Simulation summary

* SrAuSn₂ (space group P2₁/m): DFT-r2SCAN C44 32.2 GPa, C55 20.6 GPa, C66 27.9 GPa, C15 1.3 GPa, C25 6.9 GPa, C35 -3.5 GPa